First-principles data

With r²SCAN+rVV10, we obtain for monoclinic Hf₀.₅Zr₀.₅O₂ (P21/c) with uncompensated O vacancies on 1.56% of O sites (clamped to the polar phase's (001) plane at +2% biaxial strain, in its own lowest orientation, one quasi-random Hf16Zr16O63 cell) an average bond length of Zr of 2.135 Å.